KHoTi₂O₆ (space group Pmc2₁, no. 26) was studied in r2SCAN, where its ε_s equals 67.2.

NaTe₂O₆ (space group C2/m, no. 12) was studied in PBEsol, where its ε_s equals 19.4.

Within r2SCAN, YPaO₄ (space group I4₁/amd, no. 141) is found to have an ε_s of 22.2.

PbBi₂Se₄ (space group R3̄m, no. 166) was studied in r2SCAN+rVV10, where its ε_s equals 69.1.